- antiphase boundary on (0 0 1) with displacement vector 1/2[1 0 0] in fluorite AuAl2: PBEsol (remark: not checked against measurements) APB energy 0.641 J m⁻²
- cubic BN, O(N), charge +1, no free-carrier scattering, 1e20 defects/cm³: r2SCAN + T-matrix and Boltzmann transport (remark: this method missed its lab check on dopants that give free carriers; the defect's scattering is probably a little low) κ_lat at room temperature with boundary scattering (L = 20 nm) 61.8 W m⁻¹ K⁻¹, κ_lat at room temperature with boundary scattering (L = 100 nm) 176 W m⁻¹ K⁻¹, κ_lat at room temperature with boundary scattering (L = 1000 nm) 401 W m⁻¹ K⁻¹
- EtSH adsorbed on 4H-SiC(0001), with one H on each top Si atom, coverage 1.02 per nm², intact: r2SCAN+rVV10 net atoms-in-molecules (Bader) charge on the adsorbate -0.01 e, VL shift upon adsorption 0.19 eV
- gas-phase reaction Hf(N(CH3)2)3Cp + SiH3NHSiH3 → Hf(N(SiH3)2)(N(CH3)2)2Cp + HN(CH3)2, second reactant: a molecular model of an imide bridge; surface modeled: silicon nitride: r2SCAN-D4//ωB97X-D3(BJ) (remark: not checked against measurements) ΔH‡ (298 K, singlet path, vs. separated reactants) 7.7 kJ/mol
- ordered In₀.₇₅Al₀.₂₅As (P4̄3m), Co(In), an ordered alloy: DD-RSH-CAM (remark: a further charge may be stable; this method missed its lab check) most positive stable charge 0.00 e, lower end of the stable charge-state range -1 e
- abstraction reaction InCl₃ + CH₃ → InCl₂ + CH₃Cl in the gas phase: ωB97M-V//ωB97X-D3(BJ) ΔHr(T = 298 K) 5.5 kJ/mol, reaction Gibbs free energy (T = 100 °C, p = 1 bar) 0.0 kJ/mol, reaction Gibbs free energy (T = 200 °C, p = 1 bar) -1.3 kJ/mol, reaction Gibbs free energy (T = 300 °C, p = 1 bar) -2.3 kJ/mol, reaction Gibbs free energy (T = 400 °C, p = 1 bar) -3.2 kJ/mol
- surface reaction CH₃NH_ads → CH₃_ads + NH_ads over Mo(321): rev-vdW-DF2 (remark: this method missed its lab check) forward activation barrier from the adsorbed reactant 1.50 eV
- monoclinic HfO₂, C(Hf), neutral, C relaxed off the site, like an interstitial beside a vacancy, 1e20 defects/cm³, averaged over directions: HSE06 (partly with r2SCAN force constants) + T-matrix and Boltzmann transport (remark: the same calculation in r2SCAN missed its lab check; the host's anharmonic force constants fit less well than usual) lattice thermal conductivity at room temperature with defect scattering from the mass difference only 12.2 W m⁻¹ K⁻¹, LTC at room temperature with the defect modelled solely by changes in interatomic force constants 8.98 W m⁻¹ K⁻¹